Computed values

- NaBaScGe2O7 in P-1, ion: Pb2+: r²SCAN with spin-orbit coupling, ΔSCF scaled to measurement Pb²⁺ A-band absorption energy 4.92 eV
- barium metasilicate (BaSiO3) in P2_12_12_1, orthorhombic: r²SCAN with spin-orbit coupling, ΔSCF scaled to measurement Pb²⁺ A-band absorption energy 4.75 eV